DFT results

Y3InN (space group Pm-3m)
functional: r²SCAN
volumetric mass density: 5.91 g cm⁻³
formation energy ΔE_cp relative to the most competing phases: -97 meV/atom
atomization energy per atom: 5.09 eV/atom
N(E_F): 0.40 per eV per atom

hexagonal close-packed magnesium
functional: r²SCAN
volumetric mass density: 1.79 g cm⁻³
formation energy ΔE_cp relative to the most competing phases: -1 meV/atom
atomization energy per atom: 1.71 eV/atom
N(E_F): 0.37 per eV per atom
measured: density 1.74 g/cm³ (HCP, 298 K), cohesive energy 1.53 eV per atom (hcp, 0 K)